Calculated properties

Au diffusion in bulk Cu / DFT-PBEsol (remark: the same calculation in r2SCAN missed its lab check) / Em(Au_Cu–V_Cu): 0.83 eV